1. CdTe2 in Cc: r2SCAN+rVV10 energy above competing phases 77 meV/atom